First-principles data

Zr2N in P42/mnm, -1.5% biaxial strain in the (001) plane
functional: PW91
electronic density of states near the Fermi level (within about 0.2 eV): 0.522 states/eV per atom

CoNi₃Ge₂Si₂ in Pm, biaxial ε∥ = +0.75%, (001) plane
functional: GGA-PBEsol
electronic density of states near the Fermi level (within about 0.2 eV): 0.289 states/eV per atom
total energy per atom referenced to zero strain: 1.226 meV atom⁻¹
direction-averaged in-plane stress σip (positive for tension): 2.103 GPa

V2Se5 in I4/mmm, at 6 GPa
functional: GGA-PBEsol
electronic density of states near the Fermi level (within about 0.2 eV): 0.728 states/eV per atom

NiAs-type molybdenum mononitride
functional: PBE+rVV10L
electronic density of states near the Fermi level (within about 0.2 eV): 0.483 states/eV per atom
average vF: 6.899 10⁵ m/s

Ge₃Si₂C in Imm2, under uniaxial strain of +3% in the [001] direction
functional: TPSS
electronic density of states near the Fermi level (within about 0.2 eV): 0.074 states/eV per atom

VTaSi2 in Cmmm, on the lattice of HfTaSi2
functional: GGA-PBE
remark: doubtful
electronic density of states near the Fermi level (within about 0.2 eV): 0.734 states/eV per atom

Ni₈CO in P4/mmm, ferromagnetically ordered
functional: GGA-PBE
electronic density of states near the Fermi level (within about 0.2 eV): 1.318 states/eV per atom
electron spin polarization in an energy window around EF: -47.79 %
largest single-site spin moment (m_max): 0.668 Bohr magnetons

SnC in P3m1
functional: rSCAN
electronic density of states near the Fermi level (within about 0.2 eV): 0.087 states/eV per atom

PbHgSSe in P4/mmm, in the unit cell of PbCdSSe
functional: GGA-PBEsol
electronic density of states near the Fermi level (within about 0.2 eV): 0.252 states/eV per atom
average vF: 6.709 10⁵ m/s

Sc₃Nb₃Bi₂ in Amm2, under 2 GPa
functional: GGA-PBE
electronic density of states near the Fermi level (within about 0.2 eV): 0.904 states/eV per atom

AgPO₂ in P4mm, under 1.5 GPa
functional: DFT-LDA
electronic density of states near the Fermi level (within about 0.2 eV): 0.110 states/eV per atom

TiZr2TaSi4 in Pmm2
functional: MS2
electronic density of states near the Fermi level (within about 0.2 eV): 0.530 states/eV per atom

TaWMo in Fmm2
functional: GGA-PBEsol
electronic density of states near the Fermi level (within about 0.2 eV): 0.491 states/eV per atom
average vF: 7.486 10⁵ m/s

TaNbP2 in Pmm2, -0.5% biaxial strain in the (010) plane
functional: GGA-PBEsol
electronic density of states near the Fermi level (within about 0.2 eV): 0.108 states/eV per atom
total energy per atom referenced to zero strain: 0.892 meV atom⁻¹
direction-averaged in-plane stress σip (positive for tension): -1.670 GPa

TaPtS₃Se, free-standing 2D crystal, isotropic in-plane strain of -2%
functional: GGA-PBEsol
electronic density of states near the Fermi level (within about 0.2 eV): 0.585 states/eV per atom
total energy per atom referenced to zero strain: 8.785 meV atom⁻¹
mean normal membrane stress (tension positive): -2.061 N/m

ZrNb3Si4 in Pm
functional: GGA-PBE
electronic density of states near the Fermi level (within about 0.2 eV): 0.519 states/eV per atom

NbSnS₂Se₂ in P3m1
functional: GGA-PBE
electronic density of states near the Fermi level (within about 0.2 eV): 0.404 states/eV per atom

TiTa₂CN₂ in P6̄m2, in the unit cell of TiW₂CN₂
functional: GGA-PBEsol
electronic density of states near the Fermi level (within about 0.2 eV): 0.598 states/eV per atom
electron spin polarization in an energy window around EF: -2.95 %
free-carrier plasma energy averaged over all directions: 4.587 eV
intraband plasma energy for polarisation parallel to the basal plane: 4.968 eV
intraband plasma frequency ωp (E ∥ c): 3.711 eV
mean ρ0 × λ over crystal directions: 9.013 10⁻¹⁶ Ω m²

hexagonal close-packed nickel, biaxial ε∥ = -1.5%, (0001) plane
functional: rSCAN
electronic density of states near the Fermi level (within about 0.2 eV): 1.712 states/eV per atom
electron spin polarization in an energy window around EF: -84.40 %
largest single-site spin moment (m_max): 0.731 Bohr magnetons
lab value: unstrained Ni (fcc, Fm-3m): ordered moment = 0.6 μB (for Ni, 0 K, neutron diffraction)

TaS4 in P4/mcc
functional: GGA-PBEsol
electronic density of states near the Fermi level (within about 0.2 eV): 0.221 states/eV per atom
Voigt–Reuss–Hill shear modulus: 56.01 GPa
VRH-averaged elastic modulus E: 134.7 GPa
C11: 176.5 GPa
C12: 35.37 GPa
C13: 18.68 GPa

AuCo₄In₃ in P6̄m2, under 7.5 GPa
functional: GGA-PBE
electronic density of states near the Fermi level (within about 0.2 eV): 0.942 states/eV per atom
electron spin polarization in an energy window around EF: -62.04 %
largest single-site spin moment (m_max): 1.811 Bohr magnetons

Ca₂MoFeSi₂ in P4̄m2
functional: optB88-vdW
electronic density of states near the Fermi level (within about 0.2 eV): 0.674 states/eV per atom
electron spin polarization in an energy window around EF: 24.35 %
largest single-site spin moment (m_max): 2.054 Bohr magnetons

Fe₃NiP₄ in Pm, under uniaxial strain of +1.5% in the [100] direction
functional: revTPSS
electronic density of states near the Fermi level (within about 0.2 eV): 0.367 states/eV per atom
total energy per atom referenced to zero strain: 2.924 meV atom⁻¹
uniaxial normal stress (compression negative): 5.562 GPa

TiVGe₂ in Pmm2, +2.25% shear deformation between [001] and [010]
functional: revPBE
electronic density of states near the Fermi level (within about 0.2 eV): 0.666 states/eV per atom
average vF: 3.925 10⁵ m/s